| Formula | Symmetry | Case | Method | Remark | Result |
|---|---|---|---|---|---|
| monoclinic ScBN₂ (001) | C2/m | d_slab = 9.8 Å | DFT-PBE | - | γ_surf 0.46 J/m2 |
| Sc2TiSiO7 | Cm | - | DFT-PBE | - | enthalpy of formation -3.23 eV atom⁻¹ |
| A-type Y₂O₃ (112̄0) | P3̄m1 | d_slab = 5.5 Å | HSE06@PBE | - | VBM depth below vacuum 5.05 eV |
| tetragonal GeO₂ (100) | - | d_slab = 4.4 Å | DFT-r2SCAN | - | average nearest-neighbor distance 1.816 Å; vertical distance between the film's topmost and bottommost nuclei 4.100 Å; minimum distance between any two atoms 1.813 Å |
| hcp Au | P63/mmc | Pt substituting for Au, 1 in 36 | DFT-PBE | - | density of states within about 0.4 eV of the Fermi energy 0.288 states/eV per atom |
| tetragonal ordered Al₀.₅Ga₀.₅Sb | P4̄m2 | - | DFT-PBE | - | GH 29.35 GPa; VRH-averaged elastic modulus E 73.21 GPa; Poisson's ratio (Hill) 0.247; longitudinal sound velocity vl (polycrystalline) 4.306 km s⁻¹; transverse elastic wave velocity in the polycrystal 2.496 km s⁻¹; ΘD (elastic) 265.5 K |
| monoclinic Zn₆Se₃TeS₂ | P2 | point defect P_Se (site 1 of 2), sublattice concentration 1/6 | DFT (LDA) | - | calculated largest Eg near the Fermi energy 0.294 eV; calculated electronic gap between occupied and empty levels 0.000 eV |
| trigonal Hf₃CN₂ (101̄0) | P3̄m1 | d_slab = 8.3 Å | DFT (LDA) | - | average nearest-neighbor distance 2.109 Å; vertical distance between the film's topmost and bottommost nuclei 6.999 Å; minimum distance between any two atoms 1.998 Å |
| tetragonal PNbS₄ | I4̄ | point defect Mo_Nb, sublattice concentration 1/8 | DFT-HSE06 | doubtful | total magnetic moment per cell 1 μB |
| orthorhombic FePtNi₂ | Cmmm | point defect Pd_Ni, 25% Pd-doped | DFT-PBE | - | density of states within about 0.4 eV of the Fermi energy 0.987 states/eV per atom; spin polarisation in the vicinity of the Fermi level -55.02 %; total magnetic moment per cell 8.795 μB; highest spin magnetic moment among all atomic sites 2.943 μB |
| 6H-SiC | - | point defect V_C⁰ (site 2 of 3), supercell of 48 atoms, under carbon-rich conditions | PET-OMat-S+D3(BJ) (machine-learned potential) | - | defect formation energy 3.66 eV |
| trigonal CdHg₅S₅Se | P3m1 | point defect Br_S (site 3 of 5), sublattice concentration 1/15 | PET-OMat-S (machine-learned potential) | - | substitution energy -0.67 eV |
| tetragonal NaSbN₂ | I4̄2d | - | DFT-PBEsol | - | D_calc 4.631 g/cm³; average nearest-neighbor distance 2.113 Å; length of lattice vector a 5.562 Å; c lattice constant 8.010 Å; mean interatomic distance between antimony and its 4 nearest neighbouring atoms 2.003 Å |
| tetragonal Hf₂Zr₂Si₃GeO₁₆ | P4̄m2 | - | DFT-PBEsol | - | enthalpy of formation -3.14 eV atom⁻¹ |
| tetragonal Cs₂InAlBr₄Cl₂ (100) | I4/mmm | d_slab = 7.9 Å | HSE06@PBE | doubtful: the cells may differ in a second way, such as a distortion that only some of them made, so their differences needn't come from the stated change | calculated smallest valence-to-conduction band gap at the same k-point 4.219 eV |
| triclinic In₃Al₆CN₈ | P1 | pair arrangement: intermediate | PBE+D3(BJ) | doubtful: it includes the strain energy of another functional's geometry | pairwise interaction energy ΔE_int (positive = repulsive) -0.383 eV |
| monoclinic InSb₃Se₃Te₃ | Cm | - | MACE-MPA-0+D3(BJ) (machine-learned potential) | - | incompressibility 36 GPa |
| rock-salt ScAs | - | point defect V_Sc⁰, supercell of 32 atoms, under scandium-rich conditions | SevenNet-0 (machine-learned potential) | - | defect formation energy 3.86 eV |
| rhombohedral GeSb₂S₂Te₂ | R3m | - | r2SCAN+rVV10 | - | enthalpy of formation -0.13 eV atom⁻¹ |
| 1T-PtSe₂ | P3̄m1 | atomically thin sheet, 3-layer slab | PBE+D3(BJ) | - | cleavage energy Ecl 0.73 J/m2 |
| monoclinic Ga₆TeSe₅ | Cm | atomically thin sheet, 1L nanosheet | HSE06@PBE | - | calculated band gap Eg 2.62 eV |
| monoclinic ordered TiSi₀.₅Ge₀.₅ | C2/m | point defect V_Ge⁰, 28-atom cell, chemical potentials of the pure elements | r2SCAN+rVV10 | doubtful: it includes the strain energy of another functional's geometry | defect formation energy 1.96 eV |
| B2 FeTi | - | - | DFT-r2SCAN | - | incompressibility 205 GPa |
| orthorhombic VIrO₄ (100) | Cmmm | d_slab = 6.3 Å | DFT (LDA) | - | average nearest-neighbor distance 1.858 Å; vertical distance between the film's topmost and bottommost nuclei 5.977 Å; minimum distance between any two atoms 1.727 Å |